According to PBEsol, Ga2AlPAs2 (P3m1) (remark: doubtful) has an εs of 13.

According to r2SCAN, ScInN2 (Pmn21) (+0.8% uniaxial strain along [001]) has an εs of 12.

When unstrained HgO (Pnma) is measured, the static permittivity is 12.6 (298 K, red form, at 100 kHz). At the PBE+D3(BJ) level, montroydite (mercury(II) oxide) (Pnma) (+0.75% [001]/[100] shear strain) shows an εs of 12.

At the PBE level, NaLiTa2O6 (R3) shows an εs of 50.

According to PBE, 2H-copper gallium oxide (P6₃/mmc) has an εs of 11.

As measured, Y2O3 (cubic, Ia-3) has a static permittivity of 15. At the PBEsol level, yttria (P6/mmm) (initial structure: P321) shows an εs of 11.

At the r2SCAN level, ZrPtSn (F-43m) shows an εs of 20.

At the PBEsol level, Zn₄S₃Se (P3m1) (+1% isotropic strain within the (11-20) plane) shows an εs of 9.

At the PBEsol level, InAlO₃ (P6₃/mmc) (under biaxial strain of +1% in the (0001) plane, other dimensions fixed) shows an εs of 11.

According to PBEsol, Ti₂Si₃C₅ (P3m1) (external pressure of 20 GPa) (remark: doubtful) has an εs of 18.

According to r2SCAN, Ge₅SiN₈ (I-4) (+6.75% [100]/[001] shear strain) has an εs of 11.

According to PBEsol, CuAu-ordered GaAlN₂ (under biaxial strain of +3% in the (110) plane, other dimensions fixed) has an εs of 10.